We ran PW91 on cubic MoAg (Pm-3m, No. 221) and found that its E_f is 0.96 eV per atom.
When hexagonal NaBiO2 (P63/mmc, No. 194) is calculated with SevenNet-l3i5 (machine-learned potential), the E_f is -1.15 eV per atom.
When cubic La2NiTiO6 (Fm-3m, No. 225) is calculated with DFT-PBE (remark: not the ground state; doubtful: it includes the strain energy of another functional's geometry), the E_f is -2.78 eV per atom.
We ran DFT-PBE on tetragonal Ba2In2MnO6 (I4/mmm, No. 139) (remark: doubtful: it includes the strain energy of another functional's geometry) and found that its E_f is -1.91 eV per atom.
We ran PET-OMat-S+D3(BJ) (machine-learned potential) on YAlN2 (P3m1) and found that its E_f is -1.36 eV per atom.
We ran r2SCAN+rVV10 on trigonal VReS3Se (P3m1, No. 156) (remark: doubtful: it includes the strain energy of another functional's geometry) and found that its E_f is -0.70 eV per atom.
When orthorhombic BaCaZr2O6 (Amm2, No. 38) is calculated with revPBE, the E_f is -3.21 eV per atom.
When PbCdSe2 (Cm) is calculated with r2SCAN+rVV10 (remark: doubtful: it includes the strain energy of another functional's geometry), the E_f is -0.55 eV per atom.
When rutile HfO2 (P42/mnm, No. 136) is calculated with DFT-PBEsol, the E_f is -3.66 eV per atom. Measurements on HfO2 (phase not stated) find a formation enthalpy of -271 kcal/mol (298 K).
We ran SevenNet-0 (machine-learned potential) on tetragonal SrSnO2S (P4/mmm, No. 123) and found that its E_f is -1.63 eV per atom.
We ran PBE+D3(BJ) on Ca5Ge3H (I4/mcm) and found that its E_f is -0.69 eV per atom.
When B2 ZnAu is calculated with DFT (LDA), the E_f is -0.25 eV per atom. When it is measured, the formation enthalpy is -46.1 kJ/mol (298 K).
We ran WC on monoclinic Zr2WMoN4 (Cm, No. 8) (remark: doubtful: it includes the strain energy of another functional's geometry) and found that its E_f is -1.04 eV per atom.
We ran DFT-PBE on rhombohedral MgZnSe2 (R3m, No. 160) and found that its E_f is -0.97 eV per atom.
We ran DFT-PBEsol on orthorhombic BaFe2Te3 (Cmcm, No. 63) (remark: doubtful) and found that its E_f is -0.46 eV per atom.
When rhombohedral B2NAs (R3m, No. 160) is calculated with PET-MAD-S 1.6 (machine-learned potential), the E_f is 0.08 eV per atom.